First-principles data

r2SCAN gives Zr6Tc5Au [P-3m1, trigonal] a shear modulus of 71 GPa and a Young's modulus of 188 GPa.